Simulation summary

Formula; Space group; Functional; Remark; Result
Sc₄GeSbSe₂; P2/m, No. 10; r²SCAN; -; bulk modulus 78 GPa
MnPd₅Sb (manganese palladium antimonide); P4/mmm, No. 123; r²SCAN; -; "permittivity at 633 nm (ε1) -7.2; permittivity at 633 nm (ε2) 26"
Cs₂AgAuCl₆ (cesium silver gold chloride); I4/mmm, No. 139; r²SCAN; -; r2SCAN gap without the coupling 0.48 eV
AcMgIO₆; P312, No. 149; r²SCAN; -; "energy above hull 0.0 meV/atom; cohesive energy 4.65 eV/atom; density 6.17 g/cm³; formation energy with spin-orbit coupling -2.027 eV/atom"
Sc₂PdB₆ (scandium palladium boride); Pbam, No. 55; r²SCAN; -; energy of formation -0.63 eV/atom
ZrNi2Pt; P4/mmm; r²SCAN; metallic, and in good metals electrons carry most of the heat; "bulk over shear modulus 2.26; longitudinal sound speed 5.20 km/s; transverse sound speed 2.74 km/s; mean sound speed 3.07 km/s; Debye temperature 378 K; minimum lattice thermal conductivity 1.0 W/(m K)"
TaCoP₂ (tantalum cobalt phosphide); Pnma, No. 62; r²SCAN; -; mean interband ε2 from 800 to 2500 nm 28
intermetallic Ca₂PdPt₄Ga₃; P4̄m2, No. 115; r²SCAN; -; "mean Bader basin volume (Ca) 13.3 Å³; mean Bader basin volume (Pd) 19.0 Å³; mean Bader basin volume (Pt) 24.2 Å³; mean Bader basin volume (Ga) 14.4 Å³"
intermetallic MgNiAl₄; Pmma, No. 51; r²SCAN; -; "reflectance (450 nm) 70 %; reflectance (550 nm) 68 %; reflectance (633 nm) 66 %; reflectance (650 nm) 66 %"
Ba₃Mn₂TaO₉ (barium manganese tantalum oxide); C2/m, No. 12; r2SCAN+U; -; "mean Bader basin volume (Ba) 20.3 Å³; mean Bader basin volume (Mn) 7.5 Å³; mean Bader basin volume (Ta) 8.9 Å³; mean Bader basin volume (O) 12.1 Å³"
Ti₆VSb₂ (titanium vanadium antimonide); P6̄2m, No. 189; r²SCAN; -; "elastic constant (C11) 166 GPa; elastic constant (C12) 106 GPa; elastic constant (C13) 83.6 GPa; elastic constant (C33) 152 GPa; elastic constant (C44) 72.4 GPa"
intermetallic HfTi₂Pd; P4mm, No. 99; r²SCAN; -; "mean Bader basin volume (Hf) 18.9 Å³; mean Bader basin volume (Ti) 14.4 Å³; mean Bader basin volume (Pd) 22.0 Å³"